DFT results

PET-OMat-S (machine-learned potential) predicts that Ga6AlSb3As4 [R3m] has a volume of 26.4 Å³/atom.

DFT (PBEsol) gives ordered Ge1.5Si1.5N4 [P-6] (ε_biax = -1.6% in the (0001) plane) a volume of 11.1 Å³/atom.